Computed values

| crystal | symmetry | method | width of the hyperbolic frequency range [eV] | mean interband ε″ (800–2500 nm) |
|---|---|---|---|---|
| SnGa6Zn | P4/mmm | DFT (r2SCAN) | 0.00 | 79 |
| SrSn2 | R-3m | DFT (r2SCAN) | 0.07 | 4.0 |
| Pt2Nb5Ta4 | C2/m | DFT (r2SCAN) | 0.00 | 74 |
| Pd2NiCa2 | Immm | DFT (r2SCAN) | 0.00 | 28 |
| GaRh4Sr2Sb3 | P-4m2 | DFT (r2SCAN) | 0.00 | 34 |
| AgPd2Mg6 | P-3m1 | DFT (r2SCAN) | 0.00 | 15 |
| Al3Zn | Cmmm | DFT (r2SCAN) | 0.00 | 74 |
| Sb5Se | Imm2 | r2SCAN+rVV10 | 0.00 | 71 |
| GaIr5Mg2Si2 | P4/mbm | DFT (r2SCAN) | 0.00 | 35 |
| Lu5In3 | P63/mcm | DFT (r2SCAN) | 0.00 | 34 |
| Ga10CoLa2 | I4/mmm | DFT (r2SCAN) | 0.00 | 41 |
| SnGa4Mg5 | P4/mmm | DFT (r2SCAN) | 0.00 | 27 |
| Ti3NbIr2 | Cmmm | DFT (r2SCAN) | 0.00 | 42 |
| Sc2YS | R3m | DFT (r2SCAN) | 0.00 | 31 |
| Ni2TaB2 | Cmc2_1 | DFT (r2SCAN) | 0.00 | 42 |
| PtHfBa | P4/nmm | DFT (r2SCAN) | 0.00 | 15 |